Calculated properties

Compound & System & Method & Remark & Change in adsorption energy from the clean surface (positive if weaker) [eV] \\
\hline
SiHI2 adsorbed on Si-terminated tetragonal MoSi2(112) precovered with 1.8 C6H6 per nm² & 1.65 nm² cell & rev-vdW-DF2 & this method missed its lab check on clean surfaces; an adsorbed state may be short-lived; the clean surface's cell may differ in width & 0.08 \\
Mo(C$_{6}$H$_{6}$)$_{2}$ on O/Mo(321) at an O precoverage of 10.8 atoms/nm² & lateral cell area: 1.67 nm² & RPBE//rev-vdW-DF2 & the same calculation in rev-vdW-DF2 missed its lab check on clean surfaces; includes a transfer of charge that depends on the cell, and is probably overstated; an adsorbed state may be short-lived; it may split as it lands; an adsorbate's ring lies on the surface, and has nearly left its metal; it binds differently on the clean surface & 2.24 \\
HCO/Ir(211) with 1.6 EtCp nm⁻² preadsorbed & lateral cell area: 1.82 nm² & RPBE//rev-vdW-DF2 & the same calculation in rev-vdW-DF2 missed its lab check on clean surfaces; the clean surface's cell may differ in width & 0.07 \\
SiH$_{3}$SiHSiH$_{3}$ on Si-terminated TaSi$_{2}$(10-12) with 11.8 preadsorbed Si atoms per nm² & lateral cell area: 1.53 nm² & optB88-vdW//rev-vdW-DF2 & the same calculation in rev-vdW-DF2 missed its lab check on clean surfaces; an adsorbate has partly split; an adsorbed state may be short-lived & 0.07 \\
COOH(ads) on Rh(111) at a preadsorbed hfac coverage of 1.3 nm⁻² & 1.57 nm² cell, hfac: hexafluoroacetylacetonate & RPBE//rev-vdW-DF2 & the same calculation in rev-vdW-DF2 missed its lab check on clean surfaces; the clean surface's cell may differ in width & -0.01 \\
atomic H adsorbed on Ru(10-15) precovered with 1.8 (EtCp) per nm² & 1.69 nm² cell & optB88-vdW//rev-vdW-DF2 & the same calculation in rev-vdW-DF2 missed its lab check on clean surfaces; the clean surface's cell may differ in width & 0.01 \\
IrCl3 adsorbed on Si-terminated IrSi(011) (axes b < a < c) with 7.6 Cl per nm² adsorbed beforehand & simulation cell of 1.57 nm² in the surface plane & optB88-vdW//rev-vdW-DF2 & the same calculation in rev-vdW-DF2 missed its lab check on clean surfaces; the layer rearranges into a higher form than its reference, and a lower one may exist; an adsorbed state may be short-lived; a bond is so stretched that an adsorbate may be little more than its pieces; it may split as it lands & 2.03 \\
SiH3SiH2 adsorbed on Ru/Si-terminated CsCl-type RuSi(110) precovered with 16.5 Ru per nm² & lateral cell area: 0.97 nm² & rev-vdW-DF2 & this method missed its lab check on clean surfaces; the program warned about an electronic state; an adsorbed state may be short-lived; a bond is so stretched that an adsorbate may be little more than its pieces & 0.05 \\
SiHCl$_{2}$ on Ni/Si-terminated NiSi(111) + 1.9 Me-amd/nm² precoverage & 1.54 nm² cell, Me-amd: N,N'-dimethylacetamidinate & optB88-vdW//rev-vdW-DF2 & the same calculation in rev-vdW-DF2 missed its lab check on clean surfaces; the layer rearranges into a higher form than its reference, and a lower one may exist; the search may have missed a lower arrangement of the layer; the clean surface's cell may differ in width & -0.15 \\
SiHCl$_{3}$ on Mo$_{3}$Si(110) with Si termination and an I precoverage of 5.9 per nm² & lateral cell area: 1.35 nm² & optB88-vdW//rev-vdW-DF2 & the same calculation in rev-vdW-DF2 missed its lab check on clean surfaces; it binds differently on the clean surface & 0.15 \\
H$_{2}$ adsorbed on the (100) face of CoSi terminated by both cobalt and silicon and already bearing 13.7 silicon adatoms per square nanometer & lateral cell area: 1.17 nm² & r2SCAN+rVV10//rev-vdW-DF2 & the same calculation in rev-vdW-DF2 missed its lab check on clean surfaces; the slab's lower magnetic state isn't used; it binds differently on the clean surface & 0.78 \\
Ru(acac)3 adsorbed on Al-terminated RuAl(100) precovered with 22.3 Ru per nm² & 1.61 nm² cell, acac: acetylacetonate & r2SCAN+rVV10//rev-vdW-DF2 & the same calculation in rev-vdW-DF2 missed its lab check on clean surfaces; the search may have missed a lower arrangement of the layer; it binds differently on the clean surface & -4.16 \\